Computed values

r2SCAN+rVV10 predicts that the etch step (*O)2Si(OH)2 + H2O(g) → (*O)Si(OH)3 + *OH (H2O breaking the Si-O back bond, with a neighbouring group of the surface as the proton's relay; once the site has reacted with 1 H2O) on amorphous SiO2 surface with a coverage of 4.1 OH/nm² (Si center with Si-O distances of 1.62, 1.63, 1.63 and 1.64 Å before reaction, 1.64 Å bond cleaved, 1.45 nm² simulation cell) (remark: one patch of a glass that a learned potential made; one site of one small amorphous model; the surface is metastable, as it has a lower form) has a length of the new Si-O bond in the product of 1.62 Å, a length of the new O-H bond in the product (shorter of two) of 0.97 Å and a length of the new O-H bond in the product (longer of two) of 0.97 Å.